a-SiO2 terminated by OH at an areal density of 4.1 nm⁻², loss peak (mostly the antisymmetric deformation of CH3 bonded to N; the higher in wavenumber of 2 such) in the infrared difference spectrum (after less before, reacting groups only, field normal to the surface, 20 cm-1 line width) of the step O-H* + O-Hf(C5H5)(NMe2)2* → (O)2Hf(C5H5)(NMe2)* + HNMe2 (earlier: HfCp(NMe2)3 binds at O-H and loses NMe2 as HNMe2), 1.5 nm² cell by r2SCAN+rVV10 (remark: not checked against measurements; one small patch, and a learned potential made the glass; the product may have lower forms) → infrared intensity lost (per cell, as that of one line of the same height) 6.5 km/mol